DFT results

According to LAK on r2SCAN geometries, a Zn atom (bonded to 4 O; 3.08 Å from the defect) at interstitial H (charge -1; as H on metal; nearest metals Zn at 1.7 Å, Zn at 1.7 Å, Zn at 3.1 Å, Zn at 3.1 Å and Zn at 3.3 Å) in amorphous In-Ga-Zn oxide (In:Ga:Zn = 1:3:6) (remark: such values missed their lab check; a learned potential made the glass; usually not the lowest form at this charge) has a quadrupole coupling C_Q of ⁶⁷Zn of -28.7 MHz.
At the rev-vdW-DF2 level, H2 on the hfac-covered Ru(0001) surface (1.9 hfac nm⁻²) (1.59 nm² cell, hfac: hexafluoroacetylacetonate) shows a shortest bond from adsorbate H to surface Ru of 1.76 Å and a H-H bond length within the adsorbate of 0.88 Å.
According to RPBE//rev-vdW-DF2, I* on Al-terminated Al3Ta(110) with C preadsorbed at a coverage of 9.3 nm⁻² (A = 1.4 nm²) (remark: the same calculation in rev-vdW-DF2 missed its lab check on clean surfaces; the surface itself rearranges; the layer has a lower arrangement that the search missed; the search may have missed a lower arrangement of the layer; may include a further rebuilding of the surface) has an adsorption energy (negative if bound) of -3.19 eV.
According to r2SCAN meta-GGA, N on Si's site next to Sn on Si's site in diamond cubic Si (Fd-3m) (net spin 0 μB at charge +1 and 1 μB at charge 0) (remark: from an extrapolated curve; such barriers missed their lab check, and real ones can be far lower) has a classical capture barrier from the configuration-coordinate curves (hole capture at charge 0) of 0.02 eV.
According to r2SCAN+rVV10, a single Pb adatom on monolayer MoSe2 (remark: this method missed its lab check on metal adatoms) has an adsorption energy from the free atom (negative if bound) of -1.051 eV.
At the RPBE//rev-vdW-DF2 level, the reaction W(C6H6)* + O* → W(cyclo[CCHCHCHCHCH])* + OH* on W(110) (remark: an adsorbate's ring lies on the surface, and has nearly left its metal; the barrier may be far too high, as the path may not begin at the reactant's lowest pose) shows an activation barrier from the separately adsorbed reactants of 1.51 eV.
According to r2SCAN+rVV10, the band of the umbrella of CH3 bonded to C (mixed with the C-C stretch of CH2 bonded to C and Ru; scissor of CH2 bonded to C and Ru; the lower in wavenumber of 2 such; one mode per cell) at the reacting site after the step Ru(dmbd)(CO)3 → Ru(dmbd)(CO)2* + CO* (dmbd = 2,3-dimethylbutadiene) on Mo(110) with no preadsorbed species (simulation cell of 1.1 nm²) (remark: such values missed their lab check in r2SCAN+rVV10; the product may have lower forms) has a harmonic wavenumber of 1353 cm-1 and a harmonic wavenumber with D in place of H of 1040 cm-1.
According to PBEsol on HSE06 geometries, an O vacancy with added H (charge +1; 1.7 Å into the amorphous HfO2 from the interface; nearest its centre are H at 0.0 Å, O at 1.0 Å and O at 2.2 Å) in a stack of Si(001)–HfO2 interface (remark: atoms' shifts narrowly missed their lab check; one small model of the interface; atoms move off their sites; the passivant doesn't stay bonded at the defect) has an initial-state O 1s binding-energy shift caused by the defect (one atom 1.0 Å from the defect's centre) of 1.51 eV, an initial-state O 1s binding-energy shift caused by the defect (one atom 2.2 Å from the defect's centre) of 0.26 eV, an initial-state O 1s binding-energy shift caused by the defect (one atom 2.6 Å from the defect's centre) of 0.33 eV, an initial-state O 1s binding-energy shift caused by the defect (one atom 2.7 Å from the defect's centre) of 0.26 eV, an initial-state Si 2p binding-energy shift caused by the defect (one atom 2.7 Å from the defect's centre) of 0.13 eV and an initial-state Hf 4f binding-energy shift caused by the defect (one atom 2.8 Å from the defect's centre) of 0.29 eV.
At the r2SCAN+rVV10 in VASP level, OH adsorbed on an α-cristobalite SiO2(101) slab carrying 4.9 OCH3 per nm² (0.61 intact molecules per nm²) (remark: not checked against measurements; at best metastable, as a reacted form is lower in r2SCAN+rVV10) shows an adsorption energy (negative if bound) of -0.31 eV.
According to r2SCAN meta-GGA, Ag in an interstitial position in ZB GaAs (charge state +1) (remark: such values missed their lab check, which had only other elements; one k-point can split like atoms by about 0.3 eV) has an initial-state Ga 2p binding-energy shift from the perfect crystal (mean over 4 atoms 2.6 Å from the defect's centre) of 0.49 eV and an initial-state Ga 2p binding-energy shift from the perfect crystal (mean over 5 atoms 4.7 Å from the defect's centre) of 0.19 eV.
According to RPBE on rescaled rev-vdW-DF2 geometries, Mg_Si in C54-TiSi2(131) (Si/Ti termination, site depth 2.8 Å) (axes chosen so that a < b < c) (remark: the same calculation in rev-vdW-DF2 missed its lab check on pure metals) has a substitution energy (Mg taken from solid Mg, Si returned to solid Si) of 1.50 eV and a segregation energy (from the like site 4.6 Å deep, negative if this site is favored) of -0.05 eV.
According to r2SCAN on HSE06 geometries, O-site S in MgO (Fm-3m, cubic) (charge +1, spin 1/2, about D2h symmetry, nucleus: S with 6 Mg at 2.31 to 2.33 Å, part of the defect and with the most spin) has a quadrupole coupling eQVzz/h of ³³S of -29.2 MHz and a net spin on the atom (in its Voronoi cell) of 0.392 electrons.
According to r2SCAN meta-GGA, an In atom (bonded to 5 O; 3.42 Å from the defect) at an O vacancy (charge 0; the missing O was bonded to 4 In; nearest metals In at 1.7 Å, In at 2.0 Å, In at 2.3 Å, In at 2.7 Å and In at 3.4 Å) in a-In2O3 (remark: such values missed their lab check, which had only other elements; a learned potential made the glass) has a quadrupole coupling C_Q of ¹¹⁵In of 317 MHz and a field-gradient asymmetry η of 0.30.
According to PBEsol ΔSCF on r2SCAN+rVV10 geometries, a C atom (bonded to 3 H and N; C-N 1.46 Å; one of 7 alike) of intact adsorbed Zr(NMe2)4 on surface-hydroxylated m-ZrO2(-111) (4.5 OH_br/nm²) (surface coverage 0.75 nm⁻²) (remark: its lab check passed, but had no case like this; a bond of the surface opens) has a core-level C 1s binding energy (from the vacuum level of the adsorbate-free surface, calibrated to one measured line) of 289.83 eV.
According to r2SCAN meta-GGA, an O atom (bonded to 1 Ga and 2 Zn; 2.90 Å from the defect) at an O vacancy (charge 0; the missing O was bonded to 1 Ga and 2 Zn; nearest metals Ga at 1.5 Å, Zn at 1.8 Å, Zn at 2.1 Å, Ga at 2.8 Å and Ga at 3.3 Å) in amorphous Ga-Zn oxide (Ga:Zn = 1:1) (remark: not checked against measurements; a learned potential made the glass; with the core hole its sign may differ) has an initial-state O 1s binding-energy shift (relative to its element's mean in the defect-free film) of -0.07 eV and an initial-state O 1s binding-energy shift (relative to the same atom without the defect) of 0.08 eV.
At the r2SCAN meta-GGA level, a Ga atom (bonded to 4 O; 3.67 Å from the defect) at interstitial H (charge -1; as H on metal; nearest metals Ga at 1.5 Å, Ga at 2.6 Å, Ga at 2.7 Å, In at 2.8 Å and Ga at 3.1 Å) in amorphous indium gallium oxide with an atomic In:Ga ratio of 1:5 (remark: not checked against measurements; a learned potential made the glass; usually not the lowest form at this charge; includes a lasting rearrangement of the glass; without the cell's charged background, about 0.2 eV higher per unit of positive charge; with the core hole its sign may differ) shows an initial-state Ga 1s binding-energy shift (relative to its element's mean in the defect-free film) of -0.28 eV and an initial-state Ga 1s binding-energy shift (relative to the same atom without the defect) of 0.03 eV.
At the LDA on r2SCAN+rVV10 geometries level, a shorted capacitor of tetragonal (P4mm) PbTiO3 (001) between SrO-ended SrRuO3(001) electrodes (17 cation planes thick, ending in TiO2, cubic perovskite SrRuO3 strained to fit the film, abrupt single-domain model, with Nb in place of all the outermost cations at its top interface, polarized away from the top interface) (remark: not checked against measurements; sensitive to the k-mesh; carriers spilled into the film in r2SCAN+rVV10, so barriers and fields reflect a pinned band edge, not the interface) shows an out-of-plane electric field in the film (negative if it opposes the polarization) of -1.4 MV/cm.
According to r2SCAN meta-GGA, an H atom (neighbours Ga at 1.75 Å (which has 5 O), Ga at 1.79 Å (3 O); nearest O at 2.43 and 2.50 Å) at an O vacancy holding one H (charge -1; as H on metal; the missing O was bonded to 2 In and 1 Ga; nearest metals Ga at 1.5 Å, In at 2.0 Å, In at 2.6 Å, In at 3.2 Å and Ga at 3.2 Å) in amorphous indium gallium oxide with an atomic In:Ga ratio of 2:1 (remark: such values missed their lab check, which had only other elements; a learned potential made the glass; it may ionize in a larger cell; metals trap two of the electrons, and in HSE06 such forms are almost never as stable as charge +1) has a quadrupole coupling C_Q of ²H of 0.064 MHz and a field-gradient asymmetry η of 0.18.
According to PBEsol on rescaled r2SCAN geometries, interstitial Cl in ZrB2 (P6/mmm) (most stable site, Cl next to 2 B, Cl taken from HCl with release of H2) (remark: not checked against measurements) has a solution energy (without zero-point energy) of 11.68 eV and a solution energy (with zero-point energy from r2SCAN) of 11.73 eV.
At the ωB97M-V without VV10//ωB97X-D3(BJ) level, gaseous MoCl5(OSiMe3) (name: pentachloro(trimethylsiloxo)molybdenum) (remark: not checked against measurements) shows a mean static electronic polarizability of 29.7 Å³.
According to r2SCAN+rVV10, SiMe3Cl adsorbed on amorphous Si3N4 with 4.3 F and 4.3 NH per nm² (coverage 0.86 per nm², intact) (remark: one small patch, and a learned potential made the glass; the surface is metastable, as it has a lower form) has a deformation energy of the surface of 0.02 eV, a deformation energy of the adsorbate of 0.01 eV, an interaction energy of the deformed adsorbate and surface of -0.64 eV and a nonlocal dispersion term of the adsorption energy of -0.36 eV.
At the PBEsol ΔSCF on r2SCAN+rVV10 geometries level, a B atom (bonded to 3 Cl, and to O of the surface) of intact adsorbed BCl3 on pristine (001) facet of m-HfO2 (surface coverage 0.95 nm⁻²) (remark: not checked against measurements; the surface is metastable, as it has a lower form; at best metastable, as a reacted form is lower; a bond of the surface opens) shows a core-level B 1s binding-energy shift (relative to B bonded to 3 Cl in gaseous BCl3) of -1.36 eV.
According to r2SCAN meta-GGA, a Zn atom (bonded to 4 O; 3.20 Å from the defect) at interstitial H (charge +1; as a hydroxyl; nearest metals Ga at 2.4 Å, Zn at 2.5 Å, Zn at 2.5 Å, Zn at 2.7 Å and Zn at 2.7 Å) in amorphous gallium zinc oxide with an atomic Ga:Zn ratio of 1:2 (remark: not checked against measurements; a learned potential made the glass; includes a lasting rearrangement of the glass; without the cell's charged background, about 0.2 eV higher per unit of positive charge; with the core hole its sign may differ) has an initial-state Zn 1s binding-energy shift (relative to its element's mean in the defect-free film) of 0.26 eV and an initial-state Zn 1s binding-energy shift (relative to the same atom without the defect) of -0.04 eV.
At the DD-RSH-CAM level, Zr-site Re in zircon-type ZrSiO4 (remark: spin-orbit coupling matters here, and is left out; less sure for a partly filled d or f shell) shows a transition level above valence band (+3/+2) of 1.41 eV, a transition level below conduction band (+3/+2) of 6.59 eV, a transition level above valence band (+2/+1) of 2.56 eV, a transition level below conduction band (+2/+1) of 5.44 eV, a transition level above valence band (+1/0) of 3.62 eV and a transition level below conduction band (+1/0) of 4.38 eV.
At the r2SCAN on r2SCAN+rVV10 geometries level, a C atom (in C2H5S; bonded to 2 H, C and S) of reacted EtSH (split into C2H5S (on Zn) and H2O (with OH from the slab, with no bond to the surface)) on hydroxylated hexagonal (wurtzite) ZnO(10-10) with terminal OH at 3.0, bridging OH at 3.0 and H2O at 3.0 per nm² (surface coverage 0.75 nm⁻²) (remark: other products may be lower) shows a Bader charge of C (ground state) of 0.01 e, a Bader charge of C (with the core hole, counting its charge) of -1.08 e and an adsorbate's gain of Bader electrons with the core hole (which overstates the charge transfer) of 0.21.
At the RPBE on r2SCAN geometries level, Ti-site Os in TiN (Fm-3m, cubic) (rich limits from the elemental reference phases or the onset of spontaneous vacancy formation, neglecting secondary compound phases) (remark: not checked against measurements) shows a solution energy (Ti-rich, Os from bulk Os) of 4.67 eV and a solution energy (N-rich, Os from bulk Os) of 2.90 eV.
According to HSE06//r2SCAN+rVV10, the removal of one surface atom as CBr4(g) on diamond(100)-(2×1), with one H on each dimer atom, after replacing 7.9 H per nm² by Br (1.01 nm² cell) (remark: not checked against measurements; an upper bound) has a removal energy (at the easiest site found, with any ligands taken from the surface) of 8.19 eV.
At the DD-PBE0 on HSE06 geometries level, Mo in an interstitial position in 4H-SiC (P6_3mc, hexagonal) (4H polytype, charge +3, spin 3/2, about C3v symmetry, nucleus: Si with 4 C at 1.87 to 1.88 Å, 3.97 Å from the atom with the most spin, mean of 3 alike) (remark: the ground state is unsure; the isotropic part lacks core polarization) shows an isotropic ²⁹Si hyperfine coupling a of 4.47 MHz and an axial ²⁹Si hyperfine coupling b (A∥ = a + 2b) of 0.13 MHz.
According to r2SCAN meta-GGA, Re_Mo in a-MoN (avg. over sites) (remark: a learned potential made the glass) has a Bader charge of Re of 1.10 e, a Bader volume of Re of 13.5 Å³, a magnetic moment of Re of 0 μB and a distance from Re to its nearest atom of 2.02 Å.
According to rev-vdW-DF2//r2SCAN+rVV10, the etch step (*Ge)(*Si)(*SiF)GeF + F2(g) → (*Ge)(*SiF)GeF2 + *SiF (F2 breaking the Ge-Si back bond) on Si0.5Ge0.5(100)-(2×1):F (one F per dimer atom) (at the Ge initially bonded to F (1.75 Å), Si (2.40 Å), Si (2.47 Å) and Ge (2.44 Å), breaking its 2.40 Å bond, 1.22 nm² cell) (remark: not checked against measurements; one random arrangement of the alloy) has a reaction energy (from the separated reactants to the product) of -6.11 eV.
According to r2SCAN meta-GGA, InAlP2 in space group P-4m2 doped to 6.8×10²⁰ cm⁻³ with O on the P sublattice (3.12% of sites) (ordered alloy phase, periodic dopants in the neutral charge state, undoped r2SCAN lattice vectors, spin-orbit effects omitted) (remark: not checked against measurements) has an energy of the conduction valley at 0.21 of the way from Γ to Z relative to the band edge (undoped host) of 0.134 eV, a change on doping in the energy of the conduction valley at 0.21 of the way from Γ to Z relative to the band edge of -0.020 eV, an energy of the conduction valley at R relative to the band edge (undoped host) of 0.267 eV and a change on doping in the energy of the conduction valley at R relative to the band edge of 0.037 eV.
At the r2SCAN+rVV10 on rescaled rev-vdW-DF2 geometries level, outward diffusion of H at the Al-terminated RuAl(100) surface (the most weakly bound atom of an adsorbed layer of 9.8 H atoms/nm² (7 per cell), with the others left on the surface, from its most stable site 2.15 to 4.3 Å deep to that up to 2.15 Å deep) (remark: not checked against measurements; not the effective barrier, as the route passes a lower minimum that would trap the atom) shows an energy of the saddle point relative to the starting site (without zero-point energy) of 0.32 eV.